Calculated properties

At the r2SCAN level, Al on Y's site next to interstitial O in cubic Y2O3 (Ia-3) (charge 0, C1 symmetry, local vibrational mode: the highest of 2, mainly a stretch of O-O) shows a fraction of the mode's kinetic energy on one O atom 1.49 Å from the defect O atom of 0.54, a proportion of the vibrational mode's kinetic energy localised on the oxygen of the defect of 0.45 and an angular deviation from ⟨110⟩ of the motion of the oxygen atom in the defect of 9 degrees.

At the r2SCAN level, P on N's site next to interstitial N in wurtzite GaN (P63mc) (charge +1, C1 symmetry, local vibrational mode: the highest of 6 found about its light atoms) shows a mode kinetic energy fraction on N at 1.74 Å from the defect's P of 0.42, a proportion of the vibrational mode's kinetic energy localised on the phosphorus of the defect of 0.17, a mode kinetic energy fraction on N at 1.78 Å from the defect's P of 0.15, a fraction of the mode's kinetic energy on a nearby N atom of 0.10 and a fractional contribution to the mode kinetic energy from a Ga neighbour 1.93 Å away from the N of the defect of 0.02.